Computed values

Formula	Symmetry	Case	Functional	Remark	Result	measured
Al2WO6	P-31m	-	DFT-HSE06	-	lattice constant a 4.749 Å; lattice constant c 4.271 Å; density 6.645 g/cm³; mean distance to the nearest neighbour 1.896 Å; shortest distance between two atoms 1.893 Å	-
Nb6RhAu	Pm-3	vanadium on the niobium site, substitution level 1/24	DFT-r2SCAN	-	substitution energy 0.2 eV	-
ScAgZnAl	F-43m	-	DFT-HSE06	-	density of states within about 0.2 eV of the Fermi level 0.245 states/eV per atom; mean Fermi velocity 9.838 10⁵ m/s	-
Li2MnBr4	Cmmm	Cd_Li defect, substitution level 1/8	DFT-PBEsol	-	largest spin moment on one atom 4.408 μB	-
Ge11Si	C2	-	DFT-r2SCAN	-	lattice constant a 12.64 Å; lattice constant b 5.645 Å; lattice constant c 8.004 Å	-
ordered Mg3In0.5Al0.5	P4/mmm	-	DFT-HSE06	-	density of states within about 0.4 eV of the Fermi level 0.367 states/eV per atom	-
Ta5W4Zn	P4/mmm	(101) face, 9.5 Å thick	DFT-HSE06	doubtful: it includes the strain energy of another functional's geometry	surface energy 3.4 J/m2	-
ZrNiSi2	Cmcm	(001) face, 7.6 Å thick	DFT-HSE06	-	work function 4.3 eV	-
RbNa2NiO2	I4/mmm	(100) face, 6.9 Å thick	DFT-HSE06	-	calculated band gap 1.6 eV	-
VMoSb4	Cm	W_Mo defect, substitution level 1/6	DFT-HSE06	-	density of states within about 0.4 eV of the Fermi level 0.311 states/eV per atom	-
Mg2Cd2Zn2Se5S	C2	-	PET-OMat-S (machine-learned potential)	-	formation energy -0.9 eV/atom	-
TaFe2Pt	I-4m2	(100) face, 7.4 Å thick	HSEsol	-	net magnetic moment 1.3 μB/atom	-
FeCo7	Fm-3m	Fe_Co[0] defect (next to 12 Co), cell size N_atoms = 32	r²SCAN+rVV10	-	density of states within about 0.4 eV of the Fermi level 0.675 states/eV per atom; spin polarisation near the Fermi level -64.03 %; net spin moment of the cell 62.39 μB; largest spin moment on one atom 2.912 μB	-
LaSn	-	(001) film, about 13 Å thick	DFT-HSE06	-	density of states within about 0.2 eV of the Fermi level 0.481 states/eV per atom	-
HfPo	P63/mmc	(11-20) surface, 3.7 Å film	DFT-r2SCAN	-	density of states within about 0.4 eV of the Fermi level 1.306 states/eV per atom	-
TaH2	Fm-3m	(111) face, 10.4 Å thick	DFT-r2SCAN	-	calculated band gap 0.0 eV	-
Ba2MgBi2	Cmc2_1	(110) face, 19.2 Å thick	DFT-r2SCAN	-	calculated smallest direct gap 0.845 eV	-
Cs2GaH4F	P4/mmm	-	PBEsol+D3	-	volume 19 Å³/atom	-
zinc-blende ZnSe	F-43m	Pb_Zn defect, 6.25% Pb-doped	DFT-PBEsol	-	calculated widest gap near the Fermi level 0.791 eV; calculated gap between filled and empty levels 0.791 eV	undoped ZnSe (F-43m): band gap = 2.7 eV (bulk)
WCr	P4/nmm	(001) face, 18.0 Å thick	BLYP	-	calculated band gap 0.0 eV	-
Y8GaTe4S3	R-3m	-	DFT-r2SCAN	-	density of states within about 0.4 eV of the Fermi level 0.362 states/eV per atom	-
Sr3Al2Hf3O12	R3	O_i[0] defect, supercell size: 40 atoms, reference: pure elements	SCAN	doubtful: it includes the strain energy of another functional's geometry	formation energy -0.2 eV	-
Au5In	P4/mmm	Hg_In defect, substitution level 1/4	DFT-r2SCAN	-	density of states within about 0.4 eV of the Fermi level 0.308 states/eV per atom	-
Ba2Mg6In	C2/m	-	PET-OMat-S (machine-learned potential)	without LO-TO splitting	highest zone-center phonon frequency 246 cm-1	-
Ba3FeRuO8	R3m	-	DFT-PBEsol	-	spin polarisation near the Fermi level 19.79 %; largest spin moment on one atom 2.511 μB	-
Nb14MoRh	P4/mmm	Ta_Nb defect (site 1 of 5), substitution level 1/28	DFT-HSE06	-	substitution energy -0.1 eV	-
HfNbCoSi2	C2/m	-	PBEsol+DMFT	-	largest lasting moment of a d shell in the paramagnet 0.182 μB; largest instantaneous moment of a d shell 1.740 μB; mass enhancement of the quasiparticles 1.215	-
Co6NiCu3	P3m1	Mn_Cu defect (site 2 of 3), 16.7% Mn-doped	HISS	-	density of states within about 0.4 eV of the Fermi level 0.270 states/eV per atom; spin polarisation near the Fermi level -16.94 %; net spin moment of the cell 28.65 μB; largest spin moment on one atom 4.042 μB	-
Y3PdNiCuAl3	P3	Y_Al[0] defect, cell size N_atoms = 27	DFT-r2SCAN	-	density of states within about 0.4 eV of the Fermi level 0.610 states/eV per atom	-
K2TeBr6	P2_1/c	I_Br defect (site 2 of 3), substitution level 1/24	TM	doubtful: it includes the strain energy of another functional's geometry	substitution energy 0.4 eV	-
Y2RuNi3P4	P-4m2	S_P defect (site 2 of 3), substitution level 1/16	DFT-PBEsol	-	substitution energy 0.4 eV	-
TiNbWAl5	P4/mmm	Ta_W defect, substitution level 1/4	DFT-PBEsol	-	substitution energy -1.0 eV	-